* SrTl$_{2}$ (space group No. 194), r2SCAN structure: r2SCAN + Boltzmann transport with a constant mean free path (remark: this method missed its lab check) single-band carrier concentration at 295 K from the absolute value of the mean R$_{H}$ 0.230 ×10²² cm⁻³, μ$_{H}$/λ at 295 K (mean free path λ in nm) 5.88 cm²/(V s)